First-principles data

| Compound | Symmetry | Case | Functional | Remark | E$_{form}$ [eV/atom] |
|---|---|---|---|---|---|
| trigonal H$_{2}$Cd$_{2}$O$_{2}$BrCl | P3m1 | 2/2 superlattice | DFT-LDA | doubtful: it includes the strain energy of another functional's geometry | -1.28 |
| trigonal TaNbS$_{2}$Te$_{2}$ | P3m1 | - | rev-vdW-DF2 | - | -0.77 |